## monoclinic AmSiF7 [P2_1]
r2SCAN results
average Am Bader charge: 2.41 e
average Si Bader charge: 3.43 e
average F Bader charge: -0.83 e

## trigonal Mg6Ag10In [P-31m]
r2SCAN results
unscreened plasma energy of the conduction electrons: 6.77 eV
smallest eigenvalue of the unscreened plasma frequency tensor: 6.68 eV
energy of the lowest-lying plasmon: 8.07 eV
−Re(ε)/Im(ε) at a wavelength of 633 nm: 1.2
fraction of incident sunlight absorbed by an opaque specimen: 18 %
T_lum (film thickness 10 nm): 27 %